PBE+D3 gives AlGaN₂ (P3m1) a calculated smallest direct gap of 2.693 eV.